DFT results

| Compound | Symmetry | System | Functional | Computed E$_{gap}$ [eV] | observed |
|---|---|---|---|---|---|
| orthorhombic SrAg$_{5}$Se$_{4}$ | Immm | (100) face, 6.3 Å film | r2SCAN meta-GGA | 0.00 | - |
| TiMnIrZn | F-43m | - | r2SCAN+rVV10 | 0.00 | - |
| tetragonal Zr$_{8}$Ga$_{3}$Co | P422 | - | r2SCAN meta-GGA | 0.00 | - |
| monoclinic Cs$_{6}$GaBAs$_{4}$ | C2 | - | MN12-SX | 1.25 | - |
| hexagonal Zr$_{4}$SnC$_{2}$Se | P$\bar{6}$m2 | (11$\bar{2}$0) face, 8.5 Å film | HSE06 hybrid DFT | 0.00 | - |
| tetragonal RuNi$_{2}$Cu | P4/mmm | - | HSE06 hybrid DFT | 0.00 | - |
| monoclinic Nb$_{2}$Mo$_{2}$CN$_{3}$ | P2/m | (110) face, 5.1 Å film | DFT (PBEsol) | 0.00 | - |
| tetragonal RaCd$_{2}$P$_{2}$ | I4/mmm | - | sX-LDA | 0.52 | - |
| trigonal YAlSi$_{2}$ | P$\bar{3}$m1 | (10$\bar{1}$1) face, 10.1 Å film | vdW-DF2 | 0.00 | - |
| SrAl | - | (10-10) film, about 12 Å thick, with In for the outermost Al | HISS+SOC | 0.00 | - |
| tetragonal Hf$_{3}$Ru$_{2}$Pd | P4/mmm | - | HSE06 hybrid DFT | 0.00 | - |
| geikielite (MgTiO3) | R-3 | (10-11) surface, 16.7 Å film | r2SCAN meta-GGA | 3.81 | bulk MgTiO3 (R-3): band gap = 3.7 eV (298 K) |
| monoclinic NaHClBr | Cm | (010) face, 4.4 Å film | PBEsol+D3(BJ) | 4.92 | - |
| orthorhombic La$_{3}$InGe | Fmmm | (110) face, 5.8 Å film | r2SCAN meta-GGA | 0.00 | - |
| trigonal CaAu$_{2}$AgZn$_{2}$ | P$\bar{3}$m1 | (11$\bar{2}$0) face, 8.9 Å film | HSE12s | 0.00 | - |
| ZrCoSi | P4/nmm | (100) surface, 16.7 Å film | r2SCAN meta-GGA | 0.00 | - |